Computed values

* gaseous MoCpH(CO)⁻, doublet, anion of: carbonyl(cyclopentadienyl)hydridomolybdenum: r²SCAN-D4//ωB97X-D3(BJ) (remark: a ground state's spin is unsure) electronic energy of the quartet relative to the doublet 0.18 eV
* gaseous CoI(CO)3⁺, doublet, cation of: tricarbonyliodocobalt: PBE0-D3(BJ)//ωB97X-D3(BJ) (remark: a ground state's spin is unsure) electronic energy of the quartet relative to the doublet 0.15 eV
* gaseous CrCl4⁺, doublet, cation of: chromium tetrachloride: ωB97M-V//ωB97X-D3(BJ) electronic energy of the quartet relative to the doublet 0.56 eV
* gaseous RhF3⁻, doublet, anion of: rhodium trifluoride: ωB97M-V//ωB97X-D3(BJ) (remark: a ground state's spin is unsure) electronic energy of the quartet relative to the doublet 0.08 eV
* gaseous TaCl2(OH)⁻, doublet, anion of: dichloro(hydroxo)tantalum: ωB97M-V//ωB97X-D3(BJ) electronic energy of the quartet relative to the doublet 0.26 eV
* gaseous Ir(O2CH)⁻, doublet, rearranged, anion of: (formato)iridium: r²SCAN-D4//ωB97X-D3(BJ) (remark: a ground state's spin is unsure) electronic energy of the quartet relative to the doublet -0.04 eV
* gaseous FeCpEt(CO)⁻, doublet, rearranged, anion of: carbonyl(cyclopentadienyl)(ethyl)iron: r²SCAN-D4//ωB97X-D3(BJ) electronic energy of the quartet relative to the doublet 0.79 eV
* gaseous RhO(OH)⁺, doublet, cation of: hydroxooxorhodium: r²SCAN-D4//ωB97X-D3(BJ) electronic energy of the quartet relative to the doublet 0.19 eV